Calculated properties

pristine α-Al2O3(0001), F atom (bonded to Mo; F-Mo 1.83 Å; one of 3 alike) of intact adsorbed MoF6, at a coverage of 0.73/nm² by r²SCAN on r²SCAN+rVV10 geometries (remark: partly dissociated, with a bond stretched by over 18%; at best metastable, as a reacted form is lower; a bond of the surface opens) => F Bader charge (ground state) -0.53 e, full span of initial-state F 1s XPS shifts within the set of like atoms (highest − lowest) 0.58 eV
bare RuAl(110), F atom (bonded to Al and Ru of the surface; one of 2 alike) of reacted SF6 (split into F3S (on Ru), 2 × F (on Al and Ru) and F (on Al)), coverage 1.00 per nm² by r²SCAN on r²SCAN+rVV10 geometries (remark: other products may be lower) => F Bader charge (ground state) -0.83 e, QTAIM charge of F in the presence of the core hole, including the hole's charge -0.09 e, screening electrons gained by the adsorbate with the core hole (Bader count, which overstates charge transfer) 0.34, full span of initial-state F 1s XPS shifts within the set of like atoms (highest − lowest) 0.06 eV
sinoite (Si2N2O), phosphorus replacing silicon neighboring fluorine replacing oxygen (P_Si–F_O), charge -2, atom: F with 1 Si at 1.59 Å, part of the defect by r2SCAN => net Bader charge on F in the ground state -0.85 e
monoclinic HfO2(-111) hydroxylated to 2.3 bridged and 2.3 terminal OH groups/nm², F atom (bonded to Si; one of 2 alike) of intact adsorbed SiF4, at a coverage of 0.76/nm² by r²SCAN on r²SCAN+rVV10 geometries => F Bader charge (ground state) -0.84 e, QTAIM charge of F in the presence of the core hole, including the hole's charge 0.00 e, screening electrons gained by the adsorbate with the core hole (Bader count, which overstates charge transfer) 0.16, full span of initial-state F 1s XPS shifts within the set of like atoms (highest − lowest) 0.33 eV
hydrogen-passivated Si(100)-2×1 surface with a single H on every dimer atom, F atom (in CHF2; bonded to C; one of 2 alike) of reacted CF2 (turned into CHF2 (with H from the slab, on Si)), at a coverage of 0.85/nm² by r²SCAN on r²SCAN+rVV10 geometries (remark: other products may be lower) => F Bader charge (ground state) -0.67 e, QTAIM charge of F in the presence of the core hole, including the hole's charge 0.05 e, screening electrons gained by the adsorbate with the core hole (Bader count, which overstates charge transfer) 0.26
TiN (Fm-3m), bound F–vacancy pair, with the vacancy on the N site,, F with 6 Ti and 12 N neighbors by r2SCAN => partial charge on fluorine from Bader analysis -0.90 e, F Bader volume 10.1 Å³
clean amorphous InGaZnO4 surface, F atom (bonded to W, and to Ga of the surface) of intact adsorbed WF6, at a coverage of 0.86/nm² by r²SCAN on r²SCAN+rVV10 geometries (remark: one small patch, and a learned potential made the glass; partly dissociated, with a bond stretched by over 18%; a bond of the surface opens) => F Bader charge (ground state) -0.71 e, QTAIM charge of F in the presence of the core hole, including the hole's charge 0.00 e, screening electrons gained by the adsorbate with the core hole (Bader count, which overstates charge transfer) 0.21
HfZrO4 (Pc), Al on Hf's site next to F on O's site, polar orthorhombic phase, Hf and Zr in alternate (001) planes, charge 0, on the O site with 2 Hf at 2.04 to 2.13 Å and 1 Zr at 2.17 Å, atom: F with 1 Al at 1.99 Å, 1 Hf at 2.39 Å, 1 Zr at 2.44 Å and 1 O at 2.54 Å, part of the defect by r2SCAN => net Bader charge on F in the ground state -0.86 e
bare cubic TaN(100), distorted, F atom (bonded to Ta of the surface; one of 2 alike) of reacted XeF2 (split into Xe (on Ta) and 2 × F (on Ta)), coverage 0.65 per nm² by r²SCAN on r²SCAN+rVV10 geometries (remark: the thin slab distorts; the surface is metastable, as it has a lower form; other products may be lower) => F Bader charge (ground state) -0.71 e, QTAIM charge of F in the presence of the core hole, including the hole's charge -0.01 e, screening electrons gained by the adsorbate with the core hole (Bader count, which overstates charge transfer) 0.33
Ru (P63/mmc), fluorine interstitial at a coherent twin boundary (CTB) lying on (10-11) by r2SCAN => fluorine Bader net charge at the most energetically favourable site within the fault -0.71 e, nearest-neighbour distance of F at the lowest-energy site in the fault 1.972 Å, QTAIM charge of F at a site remote from the fault -0.70 e, d_NN(F) far from the fault 1.937 Å, V_rel (far from the fault) 13.4 Å³
dried amorphous SiO2, with strained, exposed Si and 1.4 free OH per nm², F atom (in FXe; bonded to Xe; accepting an H bond from O) of reacted XeF2 (split into FXe (on O) and F (on Si)), coverage 0.69 per nm² by r²SCAN on r²SCAN+rVV10 geometries (remark: one small patch, and a learned potential made the glass; the surface is metastable, as it has a lower form; other products may be lower) => F Bader charge (ground state) -0.64 e, QTAIM charge of F in the presence of the core hole, including the hole's charge 0.02 e, screening electrons gained by the adsorbate with the core hole (Bader count, which overstates charge transfer) 0.35
bare AlN(10-10) surface, F atom (bonded to W; F-W 1.87 Å) of intact adsorbed WF6, at a coverage of 1.08/nm² by r²SCAN on r²SCAN+rVV10 geometries (remark: partly dissociated, with a bond stretched by over 18%; at best metastable, as a reacted form is lower) => F Bader charge (ground state) -0.57 e
bare C54-TiSi2(001), F atom (bonded to Ti of the surface; one of 3 alike) of reacted ClF3 (split into Cl (on Ti) and 3 × F (on Ti)), coverage 0.64 per nm² by r²SCAN on r²SCAN+rVV10 geometries (remark: the thin slab distorts; the surface is metastable, as it has a lower form; other products may be lower) => F Bader charge (ground state) -0.66 e, QTAIM charge of F in the presence of the core hole, including the hole's charge 0.00 e, screening electrons gained by the adsorbate with the core hole (Bader count, which overstates charge transfer) 0.38
amorphous Si3N4 with areal densities of 4.3 × 10¹⁴ NH2/cm² and 4.3 × 10¹⁴ NH/cm², F atom (bonded to Si; F-Si 1.60 Å; one of 3 alike) of intact adsorbed SiF4, at a coverage of 0.86/nm² by r²SCAN on r²SCAN+rVV10 geometries (remark: one small patch, and a learned potential made the glass; the surface is metastable, as it has a lower form; at best metastable, as a reacted form is lower) => F Bader charge (ground state) -0.86 e, QTAIM charge of F in the presence of the core hole, including the hole's charge -0.04 e, screening electrons gained by the adsorbate with the core hole (Bader count, which overstates charge transfer) 0.11, full span of initial-state F 1s XPS shifts within the set of like atoms (highest − lowest) 0.05 eV
TiAl3 (I4/mmm), fluorine hopping between interstitial positions, at the energy maximum along the (001) in-plane migration path, 3 Al and 1 Ti around F by r2SCAN => partial charge on fluorine from Bader analysis -1.08 e, F Bader volume 9.9 Å³
NiAl (Pm-3m), bound F–vacancy pair, with the vacancy on the Ni site,, nearest neighbors of F: 2 Al by r2SCAN => partial charge on fluorine from Bader analysis -1.01 e, F Bader volume 10.2 Å³